At the r2SCAN+rVV10 level, C15 NdPt₂ (100)/cubic CaO (100) shows a shortest interfacial contact distance of 2.35 Å and an interfacial dipole of 2.59 eV.